a shorted capacitor of wurtzite Al0.67Sc0.33N (0001) between C-ended TiC(111) electrodes (8 cation planes thick, ordered alloy with zigzag chains of the rarer cation, rock-salt TiC strained to fit the film, single domain, at the interface that the polarization points away from) was studied in r2SCAN+rVV10 (remark: not checked against measurements; the electrode is strained by up to 7.1%; an electrode reconstructed; an interface reacted), where its N_contacts/A for Al(film)–C(electrode) equals 7.2 per nm², its shortest Al(film)–C(electrode) distance equals 2.04 angstrom, its mean contact distance between the film's aluminum and the electrode's carbon atoms equals 2.11 angstrom, its N_contacts/A for Sc(film)–C(electrode) equals 10.9 per nm², its shortest Sc(film)–C(electrode) distance equals 2.40 angstrom and its mean contact distance between the film's scandium and the electrode's carbon atoms equals 2.49 angstrom.